## bare W(110), reaction [C4H9S]* + Hf(MeCp)2Me2 → Me* + [C4H9S]Hf(MeCp)2Me (Hf(MeCp)2Me2 = dimethylbis(methylcyclopentadienyl)hafnium) at a full inhibitor layer of butanethiol (bound by BuSH → C4H9S* + ½ H2; 6.1 per nm²), 1.48 nm² cell
rev-vdW-DF2//r2SCAN+rVV10 results
remark: not checked against measurements; a structure isn't fully relaxed; an inhibitor lifts off the surface, over an unknown barrier; from a constrained structure, not a true saddle
transition-state level, with the zero of energy at the separated reactants: 4.77 eV
barrier height measured from the adsorbed state: 5.20 eV

## bare copper(111), reaction Ir(MeCp)(chd) → Ir(chd)* + MeCp* (Ir(MeCp)(chd) = (1,3-cyclohexadiene)(methylcyclopentadienyl)iridium) at a full inhibitor layer of aniline (bound by aniline → C6H6N* + ½ H2; 5.4 per nm²), less one molecule per cell,, 1.48 nm² cell
optB88-vdW//r2SCAN+rVV10 results
remark: not checked against measurements; a surface atom is drawn up, over an unknown barrier; from a constrained structure, not a true saddle; the inhibitors move aside, over an unknown barrier
transition-state level, with the zero of energy at the separated reactants: 2.21 eV
barrier height measured from the adsorbed state: 3.00 eV
increase in TS energy caused by the inhibitor, relative to the uninhibited surface, each at its best site: 2.16 eV

## a-SiO2 (4.1 OH/nm²), reaction O-H* + HfCl4 → O-HfCl3* + HCl at a full inhibitor layer of (dimethylamino)dimethyl(3,3,3-trifluoropropyl)silane (bound by SiMe2(C2H4CF3)(NMe2) + H* → SiC5H10F3* + C2H7N; 2.1 per nm²), less one molecule per cell,, 1.45 nm² cell
ωB97M-V//r2SCAN+rVV10 results
remark: not checked against measurements; one patch of a glass that a learned potential made; the slab has a lower form
transition-state level, with the zero of energy at the separated reactants: -0.26 eV
barrier height measured from the adsorbed state: 0.76 eV
increase in TS energy caused by the inhibitor, relative to the uninhibited surface, each at its best site: 0.46 eV
reaction energy with the products still adsorbed, referenced to the separated reactants: -0.71 eV
overall reaction energy, separated reactants to separated products: -0.30 eV

## bare ruthenium(0001), reaction [C4H9S]* + Ru(acac)3 → acac* + [C4H9S]Ru(acac)2 (Ru(acac)3 = tris(acetylacetonato)ruthenium) at a full inhibitor layer of butanethiol (bound by BuSH → C4H9S* + ½ H2; 5.7 per nm²), less one molecule per cell,, 1.57 nm² cell
r2SCAN+rVV10 results
remark: not checked against measurements; a structure isn't fully relaxed; a surface atom is drawn up, over an unknown barrier; from a constrained structure, not a true saddle
transition-state level, with the zero of energy at the separated reactants: 5.62 eV
barrier height measured from the adsorbed state: 6.53 eV